Calculated properties

We ran DFT-HSE06 on N on O's site in alpha-Al2O3 (R-3c) (charge 0, spin 1/2, about C2 symmetry, nucleus: Al with 5 O at 1.84 to 2.02 Å and 1 N at 2.02 Å, 2.02 Å from the atom with the most spin, mean of 2 alike) (remark: the sign means little, as η is near 1) and found that its quadrupole coupling constant CQ(²⁷Al) is -3.00 MHz and its nuclear quadrupole coupling asymmetry η is 0.90. We ran PBEsol on HSE06 geometries on O replacing N paired with a missing Al atom (O_{N}–v_{Al}) in wurtzite AlN (P63mc) (charge 0, spin 1, about Cs symmetry, nucleus: Al with 4 N at 1.87 to 1.89 Å, 1.87 Å from the atom with the most spin, mean of 2 alike, the higher in isotropic coupling's size of 2 such) and found that its quadrupole coupling constant CQ(²⁷Al) is 2.58 MHz and its site spin magnetisation (Voronoi-cell integration) is 0.002 electrons.